Computed values

Q: What does HSE12s give for a neutral missing barium atom (9-fold site) in Ba$_8$Bi$_5$Se (space group No. 82) (supercell of 28 atoms)?
A: The density of states within about 0.4 eV of the Fermi level is 0.641 states/eV per atom.